Calculated properties

trigonal Cu2 Sr1 Zn2 Zr1 (P-3m1)
functional: DFT-PBEsol
remark: without LO-TO splitting
maximum zone-center phonon frequency (no LO-TO splitting): 205 cm^-1

ZnSiN2 (I-42d)
functional: DFT-HSE06
remark: without LO-TO splitting
maximum zone-center phonon frequency (no LO-TO splitting): 903 cm^-1